Simulation summary

compound; space group; functional; result
FeNiRh₂; I4̄m2, No. 119; r²SCAN; "magnetisation 1.21 T; spin polarisation at Fermi level 16 %"
AlAm₃O₆; Cmc2₁, No. 36; r²SCAN; magnetisation 1.46 T
Cs2RbRuCl6; Fm-3m; r2SCAN+rVV10; magnetisation 0.037 T
Ni₅Cu₂Zn₂; C2/m, No. 12; r²SCAN; "magnetisation 0.12 T; spin polarisation at Fermi level -43 %"
CeNi2Si2; I4/mmm; r²SCAN; "magnetisation 0.077 T; spin polarisation at Fermi level 6 %"
KEu₂Br₆; P3̄1m, No. 162; r2SCAN+rVV10; "magnetisation 0.45 T; spin polarisation at Fermi level 100 %"
ScHfCo₁₀; Pmmm, No. 47; r²SCAN; "magnetisation 1.16 T; spin polarisation at Fermi level -54 %"
Rb2SrPuBr8; P-1; r2SCAN+U; magnetisation 0.099 T
Ti₉Cr₄Ni; P6₃/mmc, No. 194; r²SCAN; "magnetisation 0.081 T; spin polarisation at Fermi level -58 %"
Y₅Ga₂Te; I4/mcm, No. 140; r²SCAN; "magnetisation 0.17 T; spin polarisation at Fermi level 76 %"
MnAuTe₄; C2/m, No. 12; r2SCAN+rVV10; "magnetisation 0.26 T; spin polarisation at Fermi level 37 %"
Sc₂Mg₃Zr; P4/mmm, No. 123; r²SCAN; "magnetisation 0.022 T; spin polarisation at Fermi level 15 %"
C₈H₁₆CuN₈Ni; P1̄, No. 2; r2SCAN+rVV10; magnetisation 0.037 T
CaCu5-type LaNi5; P6/mmm; r²SCAN; "magnetisation 0.25 T; spin polarisation at Fermi level -56 %"
Ni₃Au₄; I4/mmm, No. 139; r²SCAN; "magnetisation 0.13 T; spin polarisation at Fermi level -23 %"
La₄GeBi₂; I4̄2d, No. 122; r2SCAN+rVV10; "magnetisation 0.087 T; spin polarisation at Fermi level 18 %"